[DFT-r2SCAN] AsBaBiO6 (P312): formation energy = -1.68 eV per atom
[DFT-PBEsol] Li3SSe3Ta (Cm) (remark: without LO-TO splitting): highest zone-center phonon frequency = 405 cm⁻¹
[PET-OMat-S (machine-learned potential)] MgZnSn2As4 (I-4): elastic constant C44 = 32.80 GPa, Poisson's ratio (Hill average) = 0.291, longitudinal speed of sound in a polycrystal = 4.148 km/s, transverse speed of sound in a polycrystal = 2.253 km/s, elastic Debye temperature = 248.1 K
[DFT-r2SCAN] F6HgInRb (P312) (remark: without LO-TO splitting): highest zone-center phonon frequency = 470 cm⁻¹
[DFT-r2SCAN] SnTe3 (P4/mmm) (remark: without LO-TO splitting): highest zone-center phonon frequency = 143 cm⁻¹
[PET-OMat-S (machine-learned potential)] KSScSe (P3m1): volume = 27.2 Å³ per atom
[HISS] TaNi3 (Pm-3n): theoretical band gap = 0.00 eV
[DFT-r2SCAN] Ca2AgIn (Fm-3m): formation energy = -0.41 eV per atom
[r²SCAN+D3(BJ)-ATM] Ag2AuIn (I4/mmm): density of states within about 0.2 eV of the Fermi level = 0.275 states/eV per atom, mean Fermi velocity = 12.04 10⁵ m/s
[PET-OMat-S (machine-learned potential)] Pt2ReTi3 (P4/mmm): lowest optical phonon at the zone centre (negative if imaginary) = 75.51 cm⁻¹
[DFT-PBEsol] MgB2GeO6 (R-3): static dielectric constant = 8.7
[r²SCAN+rVV10] CuInSc (F-43m): formation energy = -0.33 eV per atom
[DFT (LDA)] HfRu2Si2 (I4/mmm): formation energy = -0.73 eV per atom
[DFT-HSE06] HgPbS3Te2Zn3 (Cm) (remark: without LO-TO splitting): highest zone-center phonon frequency = 314 cm⁻¹
[DFT-r2SCAN] Br2Cl4GaGeRb (C2): volume = 31.8 Å³ per atom
[DFT-HSE06] OTe3Zn4 (P-43m), -1.5% biaxial strain in the (001) plane: energy relative to the unstrained cell = 2.718 meV/atom, mean in-plane stress, positive in tension = -1.244 GPa
[DFT-HSE06] AlCs2H5 (P4/mmm): theoretical band gap = 3.15 eV
[PET-OMat-S (machine-learned potential)] chalcopyrite GeN2Zn: lowest optical phonon at the zone centre (negative if imaginary) = 162.1 cm⁻¹, mean lattice thermal conductivity at 300 K = 46.74 W/(m K), lattice thermal conductivity across the c axis at 300 K = 44.95 W/(m K), lattice thermal conductivity along the c axis at 300 K = 50.33 W/(m K), mean lattice thermal conductivity at 300 K with a single isotope of each element = 50.65 W/(m K)
[DFT-HSE06] Al2GeMn2Si (Imma): density of states within about 0.4 eV of the Fermi level = 0.300 states/eV per atom, spin polarisation near the Fermi level = -28.97 %, largest spin moment on one atom = 3.714 μB
[DFT-PBEsol] AlOSe2Y (P4/nmm): theoretical band gap = 1.17 eV
[DFT-HSE06] AlAsBSb (R3m), at 2 GPa: density of states within about 0.2 eV of the Fermi level = 0.229 states/eV per atom, mean Fermi velocity = 11.83 10⁵ m/s
[DFT-HSE06] OS3Y4 (Cmmm): bulk modulus = 105 GPa
[r²SCAN+D4] CsHg2RbS4Tl2 (P2), +1% biaxial strain in the (001) plane: mean electronic relative permittivity = 4.769, long-wavelength refractive index (mean over directions) = 2.184
[DFT-PBEsol] AuIrS2 (R-3m): elastic constant C13 = 108.6 GPa, elastic constant C33 = 342.1 GPa, elastic constant C44 = 20.96 GPa, Poisson's ratio (Hill average) = 0.368, longitudinal speed of sound in a polycrystal = 4.317 km/s, transverse speed of sound in a polycrystal = 1.972 km/s